DFT results

With GGA-PBE, we obtain for a Ge-for-Al substitution in Ta5Al2C3 (R-3m, no. 166) (with 25% germanium) a N(E) within ~0.4 eV of E_F of 0.311 states/eV per atom.

Calculations on the (11-20) face of MgCdZn3S5 (R3m, no. 160) (thickness t = 3.9 Å) with GGA-PBEsol yield a conduction band minimum below the vacuum level of 3.55 eV.

Calculations on the (1 1 0) face of chalcopyrite CdSnAs2 (thickness t = 6.5 Å) with PBE+D3 yield a calculated lowest direct band-gap energy E_dir of 0.625 eV. Measurements on bulk CdSnAs2 (chalcopyrite, I-42d) find a band gap of 0.26 eV (298 K).

With GGA-PBE, we obtain for Fe2Co (Fmmm, no. 69) a ΔE_f of -0.02 eV per atom.

Calculations on neutral interstitial Li in Sn6GeSi5 (P1, no. 1) (24-atom cell, μ_i = μ_i(pure element)) with GGA-PBE (remark: doubtful: it includes the strain energy of another functional's geometry) yield a ΔE_f of -0.10 eV.

Calculations on the (0 1 0) face of TaNbAsP (Imm2, no. 44) (thickness t = 6.8 Å) with GGA-PBEsol (remark: doubtful: it includes the strain energy of another functional's geometry) yield a specific surface energy of 2.68 J m-2.

With WC, we obtain for Fe2Si (I4/mmm, no. 139) a N(E) within ~0.2 eV of E_F of 0.781 states/eV per atom, a ⟨v_F⟩ of 2.812 10⁵ m/s, a spin polarization around the Fermi energy of 31.95 % and a largest atomic spin magnetic moment of 1.127 Bohr magnetons.

Calculations on MgCuO2 (I4_1/amd, no. 141) with LDA yield a N(E) within ~0.2 eV of E_F of 0.417 states/eV per atom.

Calculations on AgCu (P4/nmm, no. 129) with r²SCAN yield a N(E) within ~0.4 eV of E_F of 0.270 states/eV per atom.

With LDA, we obtain for an atomically thin sheet of HfTe2 (P6_3mc, no. 186) (2 monolayers) a N(E) within ~0.2 eV of E_F of 0.295 states/eV per atom.

With r²SCANh, we obtain for Cd8S4Te3Se (P3m1, no. 156) a calculated largest eigenvalue gap in the neighborhood of the Fermi level of 1.114 eV and a calculated HOMO-LUMO gap of 1.114 eV.

Calculations on an I-for-Te substitution (site 2 of 3) in W4Se5Te3 (P3m1, no. 156) (substitution level 1/9) with PBE+D3(BJ) (remark: doubtful) yield an average distance from the dopant site to its 3 nearest neighbors of 2.783 angstrom.

Calculations on CsCl-type YZn with GGA-PBEsol yield a N(E) within ~0.4 eV of E_F of 0.905 states/eV per atom.

With PET-OMat-S (machine-learned potential), we obtain for RuNiSi4 (C2/m, no. 12) a bulk elastic modulus of 158 GPa.

With GGA-PBE, we obtain for a (110) surface slab of AgPb (about 13 Å thick, with gold in place of the outermost silver) a WF of 4.05 eV.

With GGA-PBE, we obtain for the (1 1 0) face of zincblende CuCl (thickness t = 9.4 Å) (remark: doubtful: it includes the strain energy of another functional's geometry) a specific surface energy of -0.03 J m-2.